Q: What does DFT-r2SCAN give for orthorhombic HfSi2O6 (C222, #21)?
A: The calculated electronic band gap is 5.53 eV.

Task: estimate the vdW-DF-C09 result for hexagonal MgBi (P6_3/mmc, #194) (remark: doubtful).
Answer: electronic DOS in a window of about ±0.2 eV centered on the Fermi energy 0.590 states/eV per atom

Task: estimate the TM result for hexagonal ZrMnGaC (P-6m2, #187) (at the lattice parameters of TiMnGaC).
Answer: net magnetization 0.28 μB/atom

Task: estimate the HSE06+D3 result for trigonal Ca2Al2Te5 (P-3m1, #164) ((0001) in-plane biaxial strain of -0.8%).
Answer: out-of-plane strain ε_⊥ for the (0001) orientation 0.568 %

Q: What does DFT-PBEsol give for Co4Pd3Ru (Immm) (remark: doubtful: the average over energy may be far from the value at the Fermi level itself, and can even change the other way)?
A: The electronic DOS in a window of about ±0.2 eV centered on the Fermi energy is 1.239 states/eV per atom.

Q: What does DFT-r2SCAN give for trigonal Fe5Pd (P-3m1, #164)?
A: The atomic volume is 12.7 Å^3/atom.

Q: What does SCAN give for monoclinic OsSe4 (C2/m, #12) (remark: doubtful: it includes the strain energy of another functional's geometry)?
A: The formation energy is -0.01 eV/atom.

Task: estimate the PBEsol+DMFT result for trigonal ZrMo2Se4Te2 (P3m1, #156).
Answer: calculated electronic band gap 0.00 eV